First-principles data

optB88-vdW//rev-vdW-DF2 gives dissociation of adsorbed SiH2I2 into SiH2I* and I* on the Ru/Si-terminated (110) surface of CsCl-type RuSi at a Cl precoverage of 7.2 nm⁻² (0.97 nm² cell) (remark: not checked against measurements; the layer rearranges into a higher form than its reference, and a lower one may exist; an adsorbed state may be short-lived; the surface itself rearranges) a reaction energy (each species adsorbed separately) of -0.45 eV.